DFT results

[r2SCAN] Mg substituting for Al at the Σ3 (112)[11̄0] symmetric tilt grain boundary in NiAl with the CsCl structure, substitutional at an Al site 3.6 Å from the GB plane, one solute per 0.80 nm² (remark: not checked against measurements): ΔE_seg from a substitutional site in bulk NiAl (negative = attractive) = 0.01 eV